Calculated properties

With optB86b-vdW on r2SCAN geometries, we obtain for Ru on Al's site in RhAl (Pm-3m) a Ru site moment, m(Ru) of 0.65 μ_B.